First-principles data

Crystal  Space group  System  Method  Remark  net magnetic moment μ [Bohr magnetons per atom]  experiment
C14 TiFe2  -  -  SCAN  doubtful  1.12  -
ZrCrN2  P4/mmm  -  DFT-PBE  -  0.71  -
orthorhombic FeSn2 (iron distannide)  #69  +2% uniaxial strain along [001]  DFT-r2SCAN  -  0.00  -
rhombohedral CoAg  #166  +2.25% uniaxial strain along [0001]  DFT (LDA)  -  0.80  -
orthorhombic Ba4NiNbO8  #65  -  DFT-r2SCAN  -  0.07  -
VPt2Se6  -  sheet  DFT-PBE  -  0.11  -
monoclinic Cr3Se4  -  -  DFT (LDA)  -  1.39  -
eta-Fe5Si3  -  +2% biaxial strain in the (0001) plane  PW91  -  0.96  unstrained Fe5Si3 (D8_8 (Mn5Si3 type), P63/mcm): saturation moment per atom 0.606 μB (0 K)
hexagonal SbVS4  #194  spins ferromagnetic  DFT (LDA)  -  0.14  -
Pb2HfRuO6  Fm-3m  +1.5% uniaxial strain along [110]  DFT-PBEsol  -  0.20  -
monoclinic Li2FeCoO4  #12  -  DFT (LDA)  -  0.12  -
NbMo2ReS8  P3m1  +1.5% biaxial strain in the (0001) plane  DFT (LDA)  -  0.01  -